Calculated properties

Calculations on N_O in Si2N2O (disilicon dinitride oxide) (space group #36) (charge 0, spin 1/2, about Cs symmetry, nucleus: Si with 4 N at 1.70 to 1.72 Å, 1.7 Å from the atom with the most spin, mean of 2 alike) with DD-PBE0 on HSE06 geometries yield a net spin on the atom (in its Voronoi cell) of 0.002 electrons. Calculations on interstitial O next to interstitial O in α-quartz SiO2 (space group P3221) (charge -1, spin 1/2, about C1 symmetry, nucleus: Si with 4 O at 1.59 to 1.63 Å, 3.21 Å from the atom with the most spin) with DD-PBE0 on HSE06 geometries yield a net spin on the atom (in its Voronoi cell) of 0.000 electrons. With PBEsol on HSE06 geometries, we obtain for La on Hf's site next to interstitial H in monoclinic HfO2 (space group P21/c) (charge -1, spin 1/2, about C1 symmetry, nucleus: Hf with 7 O at 2.07 to 2.27 Å, 3.15 Å from the atom with the most spin) (remark: this charge is never the stable one) a net spin on the atom (in its Voronoi cell) of 0.160 electrons. With r²SCAN on HSE06 geometries, we obtain for a C_N-Ge_Si pair in beta-silicon nitride (space group #176) (charge 0, spin 1/2, on the N site with 3 Si at a mean 1.73 Å, about Cs symmetry, nucleus: Si with 4 N at 1.72 to 1.75 Å, 3.45 Å from the atom with the most spin, mean of 2 alike) a net spin on the atom (in its Voronoi cell) of 0.000 electrons. Calculations on V_Ga in zinc-blende gallium phosphide (charge 0, spin 3/2, about Td symmetry, nucleus: P with 4 Ga at 2.36 to 2.38 Å, 3.9 Å from the atom with the most spin, mean of 12 alike) with HSE06 yield a net spin on the atom (in its Voronoi cell) of 0.039 electrons, a net s spin on the atom (in its PAW sphere) of 0.002 electrons and a net p spin on the atom (in its PAW sphere) of 0.024 electrons. Calculations on Mn_Si in diamond cubic silicon (space group #227) (charge -2, spin 5/2, about Td symmetry, nucleus: Si with 4 Si at 2.34 to 2.36 Å, 5.96 Å from the atom with the most spin, mean of 12 alike) with HSE06 yield a net spin on the atom (in its Voronoi cell) of 0.009 electrons, a net s spin on the atom (in its PAW sphere) of 0.001 electrons and a net p spin on the atom (in its PAW sphere) of 0.003 electrons. With r²SCAN on HSE06 geometries, we obtain for Cl on C's site in C (space group Fd-3m) (charge 0, spin 3/2, about C2v symmetry, nucleus: C with 4 C at 1.51 to 1.58 Å, 3.2 Å from the atom with the most spin, mean of 4 alike) (remark: the ground state is unsure) a net spin on the atom (in its Voronoi cell) of 0.011 electrons. With DD-PBE0 on HSE06 geometries, we obtain for a B_C-F_C pair in 4H-silicon carbide (4H polytype, charge +1, spin 1/2, on the quasi-cubic site of C and the quasi-cubic site of C, about C1 symmetry, nucleus: Si with 2 C at 1.83 to 1.84 Å and 1 B at 1.87 Å, 3.42 Å from the atom with the most spin) (remark: this charge is never the stable one) a net spin on the atom (in its Voronoi cell) of 0.143 electrons.